DFT results

Q: What does r²SCAN on r²SCAN+rVV10 geometries give for 2H-MoTe2 (P63/mmc) with As on 2.08% of the Te sites (5.4×10²⁰ cm⁻³) (bulk layered crystal, periodic array of neutral dopants, at the undoped r2SCAN+rVV10 lattice) (remark: the same calculation in HSE06 missed its lab check)?
A: The SOC-induced change in optical effective mass (undoped host, rigid bands, same hole concentration) is -1 %.

Q: What does ωB97M-V//ωB97X-D3(BJ) give for SiH2(NH2)⁺ formation via neutral loss of NH2 from SiH2(NH2)2⁺ in the gas phase (remark: not checked against measurements)?
A: The 0 K dissociation energy is 2.14 eV.

Q: What does a mean-field microkinetic model on optB88-vdW//rev-vdW-DF2 (worse than guessing on published processes) give for thermal ALD of Mo3Si on Si-terminated Mo3Si(110) from MoO2Br2, then SiH3CH3 (doses: 10 Pa for 2 s then 100 Pa for 10 s, with 5 s purges) (remark: this model missed its lab check; some by-products' volatility is assumed; saturation is unsure, as dense layers rebuild the surface; no growth of Mo3Si, with solid SiO2 favoured; that may be false, as this functional puts deposition too far uphill)?
A: The net Mo GPC at 300 °C is 0.00 atoms/nm² and the net Si GPC at 300 °C is 0.00 atoms/nm².

Task: estimate the PBEsol on rescaled r²SCAN geometries result for one carbon atom captured by a single vacancy in cubic Pt in Fm-3m (remark: not checked against measurements; run without spin, though r2SCAN would give the crystal moments).
Answer: log₁₀(N_vac/N_host) for a trapped C fraction of 0.5 at T = 100 °C -6.3, log₁₀(N_vac/N_host) for a trapped C fraction of 0.5 at T = 400 °C -3.8 and log₁₀(N_vac/N_host) for a trapped C fraction of 0.5 at T = 800 °C -2.7

Q: What does B2GP-PLYP-D3(BJ)//ωB97X-D3(BJ) give for cleavage of the FeCl(CO)–CO bond in gas-phase FeCl(CO)2 (remark: not checked against measurements; a ground state's spin is unsure; spin-contaminated)?
A: The BDE at 0 K is 0.95 eV.

Q: What does B2GP-PLYP-D3(BJ)//ωB97X-D3(BJ) give for the gas-phase dissociative ionization e⁻ + Al(nBu)Cl2 → Al(nBu)Cl + Cl⁺ + 2 e⁻ (remark: not checked against measurements)?
A: The thermochemical reaction threshold ΔE(0 K) is 17.95 eV.

Task: estimate the ωB97M-V//ωB97X-D3(BJ) result for the gas-phase dissociation SeMe(vinyl)⁻ (in loosely held pieces) → SeMe + C2H3⁻ (remark: not checked against measurements; the ion is at best metastable).
Answer: 0 K dissociation energy 1.93 eV

Task: estimate the HSE result for a vanadium dopant on a Hf site in baddeleyite-type HfO2 (charge-state-specific ground-state geometry) (remark: not checked against measurements).
Answer: relaxation volume ΔV_rel of the +1 charge state, Fermi energy at the valence band edge -3.7 Å3, ΔV_rel (q = +1, E_F = E_C) -3.7 Å3, slope of defect formation energy vs. (001) biaxial tensile strain, charge state +1, Fermi level at VBM 203 meV/% and rate of change of formation energy with axial tensile strain, stress applied along [100] only, charge +1, electron chemical potential at the valence band maximum 74 meV/%

Task: estimate the DD-r²SCAN result for the Hf–vacancy complex (Hf_Si–V_O) in low quartz (SiO2) (spin magnetic moments of 1 and 0 μB in charge states +1 and 0, respectively) (remark: one charge is never the lowest (negative U); such barriers missed their lab check, and real ones can be far lower).
Answer: classical hole trapping barrier from configuration-coordinate potential energy curves, defect charge 0 before capture 1.65 eV and Marcus activation energy for hole capture by the defect in charge state 0 1.09 eV

Q: What does rev-vdW-DF2//r²SCAN+rVV10 give for an inhibitor layer of acetic acid (bound by AcOH → C2H3O* + O* + ½ H2) on bare Mo(110) (1.54 nm² cell) (remark: r2SCAN+rVV10 missed its lab check on layers' densities and losses; the first product reacted further)?
A: The reaction energy per molecule for raising the grafting density from 0 to 0.7 nm⁻² is -3.70 eV, the reaction energy per molecule for raising the grafting density from 0.7 to 1.3 nm⁻² is -3.67 eV, the reaction energy per molecule for raising the grafting density from 1.3 to 2 nm⁻² is -3.59 eV, the reaction energy per molecule for raising the grafting density from 2 to 2.6 nm⁻² is -3.13 eV, the reaction energy per molecule for raising the grafting density from 2.6 to 3.3 nm⁻² is -2.75 eV and the reaction energy per molecule for raising the grafting density from 3.3 to 3.9 nm⁻² is -2.47 eV.

Q: What does r²SCAN ΔSCF on r²SCAN+rVV10 geometries give for a P atom (in PH2; bonded to 2 H, and to 3 Ru of the surface) of reacted PH3 (split into PH2 (on Ru) and H (on Ru)) on Ru(0001)-(2×2) with 0.25 ML of O in hcp sites (adsorbed at a surface density of 0.99 × 10¹⁴ per cm²) (remark: not checked against measurements; other products may be lower)?
A: The E_B(P 2p3/2) + Φ(adsorbate-free surface) − E_B(P 2p3/2 of P bonded to 3 H in gas-phase PH3) is -2.33 eV, the initial-state P 2p3/2 binding energy shift (vs. P bound to 3 H in gaseous PH3, work function of the adsorbate-free surface added) is 1.60 eV and the screening contribution ΔE_scr to the P 2p3/2 XPS shift from P with 3 H nearest neighbours in PH3 vapour, after adding the surface's pre-adsorption work function is -3.93 eV.

Q: What does HSE06 ΔSCF on r²SCAN geometries give for an O atom (neighbours Ga at 1.86 Å (which has 4 O), In at 2.09 Å (5 O), In at 2.17 Å (6 O), In at 2.60 Å (6 O)) in non-crystalline In–Ga–Zn oxide with [In]:[Ga]:[Zn] = 3:1:1 (pristine, quenched model 3) (remark: not checked against measurements; a learned potential made the glass)?
A: The E_B(O 1s) − ⟨E_B(O 1s, defect-free film)⟩ is 0.08 eV.

Q: What does PBE0-D3(BJ)/SMD//B3LYP-D4 give for Ge–Si bond cleavage in Ge(OH)2F-SiH3 (a cluster model of SiGe) by F⁻ in aqueous solution (3 additional explicit water molecules, 1 M etchant, associative mechanism) (remark: this method missed its lab check; the change with temperature is unreliable; B3LYP-D4 and ωB97M-V disagree, so the saddle may be misplaced; ωB97M-V's barriers for Ge and SiGe are far above those from measured etch rates)?
A: The base-10 logarithm of the per-bond Eyring rate in s⁻¹ at 80 °C and an etchant concentration of 1 mol L⁻¹ is -11.2.

Task: estimate the r²SCAN with semicore states result for an O atom (bonded to 1 In, 1 Ga and 2 Zn at 1.85 to 2.21 Å) in non-crystalline In–Ga–Zn oxide with [In]:[Ga]:[Zn] = 2:2:1 (pristine, quenched model 3) (remark: such values missed their lab check; a learned potential made the glass).
Answer: electric quadrupole coupling constant C_Q of the O-17 nucleus -2.06 MHz

Q: What does PBE0-D3(BJ)//ωB97X-D3(BJ) give for the gas-phase dissociative ionization e⁻ + NiCl2(thf) → NiCl(thf)⁺ + Cl + 2 e⁻ (thf: tetrahydrofuran) (remark: not checked against measurements)?
A: The thermochemical reaction threshold ΔE(0 K) is 10.71 eV.

Q: What does B2GP-PLYP-D3(BJ)//ωB97X-D3(BJ) give for gaseous InCl3(AsH3) (name: (arsine)trichloroindium) (remark: not checked against measurements)?
A: The ionization energy without geometry relaxation is 10.74 eV, the vertical first electron affinity is 0.53 eV, the EA (adiabatic, anion made up of loosely associated fragments) is 1.90 eV and the E(neutral) − E(anion) at the optimised anion geometry (weakly bound fragments) is 3.48 eV.

Task: estimate the LAK on r²SCAN geometries result for an O atom (bonded to 4 Zn at 1.89 to 2.39 Å) in amorphous indium zinc oxide with an atomic In:Zn ratio of 1:5 (pristine, quenched model 2) (remark: such values missed their lab check; a learned potential made the glass).
Answer: electric quadrupole coupling constant C_Q of the O-17 nucleus 2.84 MHz

Task: estimate the ωB97M-V//r²SCAN+rVV10 result for the reaction Ga* + 3 F* + 2 HNMe2(g) → Ga vacancy + GaF(NMe2)2(g) + 2 HF(g) at a top Ga atom (originally bonded to 5 F) on 5-coordinated surface site of GaF3 (01-12) (cell area 2.01 nm²) (remark: r2SCAN+rVV10 missed its lab check on which materials etch).
Answer: overall reaction energy, normalised to the number of atoms removed 5.27 eV

Task: estimate the r²SCAN-D4/SMD//B3LYP-D4 result for water attack on cluster-modeled SiO2 (Si(OH)3-OSiH3) with Si-O bond rupture in aqueous solution (associative pathway in pure water, 4 extra explicit H2O) (remark: this method missed its lab check).
Answer: ΔG of the reactant complex vs. separated reactants (25 °C) 4.4 kJ mol⁻¹, first transition-state Gibbs energy referenced to infinitely separated reactants (silicon–oxygen bond formation and 2 hydrogen transfers, 25 °C) 68.7 kJ mol⁻¹, free energy of intermediate 1 (adduct) at 25 °C with respect to the separated reactants 66.9 kJ mol⁻¹, relative free energy at 25 °C of the adduct formed as the second intermediate, with the sum of the isolated reactants set to zero 69.5 kJ mol⁻¹ and ΔG_PC relative to isolated reactants (T = 25 °C) 18.7 kJ mol⁻¹

Task: estimate the ωB97M-V/SMD//B3LYP-D4 result for the intermediate in the aqueous cleavage of the Si-H bond of SiH3-H by F⁻ (3 further explicit waters, etchant at 1 mol/L, associative path; at this point: adduct).
Answer: WBI(Si–H_leaving) 0.78, intrinsic atomic orbital partial charge on the central silicon atom 0.69 e, intrinsic atomic orbital (IAO) charge of the departing hydrogen -0.29 e and Si-F WBO (newly formed bond) 0.28

Task: estimate the r²SCAN+rVV10 result for the reaction NH3(g) + CH3* → NH2* + CH4(g) (exchange with a surface group; the molecule's H atom bonds to the surface group's C atom, and the rest of the molecule stays on the surface) at a surface Ga atom on otherwise clean GaN(10-10) at ε_∥ = +3.0% (adjacent N-H group, surface supercell of 1.40 nm²) (remark: not checked against measurements).
Answer: ΔE‡ (from the adsorbed state) 1.60 eV, transition-state energy relative to the separated reactants 0.00 eV, E_b,rev referenced to the adsorbed products 0.27 eV and overall activation energy, largest rise from any state to a later one, with desorption included 1.68 eV

Task: estimate the a collision-limit estimate on r²SCAN-D4//PBE0-D3(BJ) result for the gas-phase reaction SiH3Ph → SiH3 + Ph (remark: not checked against measurements).
Answer: upper-bound log10 k(p→∞) at 200 °C, with k in s⁻¹ -22.3, upper-bound log10 k(p→∞) at 300 °C, with k in s⁻¹ -15.2 and upper-bound log10 k(p→∞) at 400 °C, with k in s⁻¹ -10.1

Task: estimate the transition-state theory on HSE06-D3(BJ)//r²SCAN+rVV10 result for GeCl4 adsorbed on 2×1-reconstructed Si(100) with both atoms of each dimer terminated by one Cl apiece (supercell area of 1.18 nm²) (remark: not checked against measurements).
Answer: log10 of the rate constant for non-dissociative desorption in s⁻¹ at 150 °C 12.7

Q: What does RPBE//rev-vdW-DF2 give for the reaction AlHCl* → AlH* + Cl* on Al-terminated Al3Ta(110) (remark: this method puts whole depositions too far uphill)?
A: The reaction energy with each species adsorbed separately is 0.50 eV.